Simulation summary

optB88-vdW gives a substitutional iodine impurity at the sulfur site (I_S) (site 3 of 4) in NbW₂S₄Se₂ (space group No. 8) (1 of 12 replaced) (remark: doubtful: it includes the strain energy of another functional's geometry) a ΔE_sub of 1.3 eV.
DFT (LDA) predicts that a substitutional arsenic impurity at the carbon site (As_C) (next to 1 Si and 3 Ti) in TiSiC₂ (space group No. 156) (-1.5% biaxial strain in the (0001) plane (indexed on the ordered cell), 1 in 16) (remark: doubtful: it includes the strain energy of another functional's geometry) has a ΔE_sub of 1.9 eV.
DFT (LDA) gives a substitutional germanium impurity at the phosphorus site (Ge_P) in zinc-blende boron monophosphide (1 of 27 replaced) (remark: doubtful: it includes the strain energy of another functional's geometry) a ΔE_sub of 2.3 eV.
r2SCAN+rVV10 gives Cd substituting for Zn in B2 MnZn (space group Pm-3m) (1 in 16) (remark: doubtful: it includes the strain energy of another functional's geometry) a ΔE_sub of 0.7 eV.
DFT (LDA) gives a substitutional mercury impurity at the silver site (Hg_Ag) (next to 9 Ag, 1 Bi, 3 Sb and 1 Sr) in SrAg₄SbBi (space group No. 160) (1 of 16 replaced) (remark: doubtful: it includes the strain energy of another functional's geometry) a ΔE_sub of 0.2 eV.
DFT-PBE gives a substitutional vanadium impurity at the molybdenum site in W₂MoN₃ (space group No. 8) (1 of 6 replaced) a ΔE_sub of -2.0 eV.
r2SCAN+rVV10+SOC gives a substitutional bismuth impurity at the selenium site (Bi_Se) (site 1 of 4) in WSSe (space group No. 156) (1 of 12 replaced) (remark: doubtful: it includes the strain energy of another functional's geometry) a ΔE_sub of 2.6 eV.
MACE-MPA-0 (machine-learned potential) gives a substitutional bromine impurity at the selenium site (Br_Se) (site 1 of 2) in alpha-gold monoselenide (1 of 12 replaced) (remark: doubtful: it includes the strain energy of another functional's geometry) a ΔE_sub of 0.1 eV.
DFT-PBEsol gives a substitutional germanium impurity at the arsenic site (Ge_As) (site 3 of 3) in Al₆PAs₃Sb₂ (space group No. 1) (1 of 6 replaced) (remark: doubtful: it includes the strain energy of another functional's geometry) a ΔE_sub of 1.4 eV.
DFT-PBE predicts that a substitutional zinc impurity at the zirconium site (Zn_Zr) in ZrHg₃ (space group No. 221) (1 of 8 replaced) (remark: doubtful: it includes the strain energy of another functional's geometry) has a ΔE_sub of 2.0 eV.
DFT-PBEsol gives a substitutional lutetium impurity at the yttrium site (Lu_Y) in Ce₂YO₃ (space group No. 164) (1 of 4 replaced) a ΔE_sub of 0.2 eV.
DFT-PBEsol gives a substitutional silicon impurity at the aluminum site (Si_Al) in MgAl₂ (space group No. 141) (+1.5% (001) epitaxial strain, dopant fraction 1/16) a ΔE_sub of 0.0 eV.
DFT-r2SCAN gives a substitutional tantalum impurity at the vanadium site (Ta_V) (6-fold site) in V₃B₂ (space group No. 127) (1 of 18 replaced) a ΔE_sub of 0.4 eV.
MACE-MPA-0 (machine-learned potential) predicts that In substituting for Cd (next to 3 S and 1 Te) in Cd2MgZnS3Te (space group Pm) (1 in 8) has a ΔE_sub of 0.4 eV.
DFT-PBEsol gives a substitutional platinum impurity at the palladium site (Pt_Pd) in SrPd₂Ge₂ (space group No. 139) (1 of 10 replaced) a ΔE_sub of -0.1 eV.
DFT-PBEsol predicts that a substitutional zinc impurity at the mercury site (Zn_Hg) in Pt₃Hg (space group No. 221) (1 of 8 replaced) has a ΔE_sub of -1.3 eV.